Within r2SCAN meta-GGA, MgZrNi$_{4}$ (F$\bar{4}$3m) is found to have a net magnetic moment of 0.00 μB per atom. Experimentally, AgInTe2 (I-42d) has a formation enthalpy of -123 kJ/mol. AgInTe$_{2}$ (silver indium ditelluride) (P$\bar{3}$m1) was studied in r2SCAN meta-GGA, where its formation energy equals -0.22 eV per atom. HBO$_{2}$ (metaboric acid) (R3) was studied in HSE06 hybrid DFT, where its calculated band gap equals 8.40 eV. Within HSE06 hybrid DFT, Na$_{3}$LaI$_{3}$Br$_{3}$ (R3) is found to have a calculated least direct gap of 4.76 eV.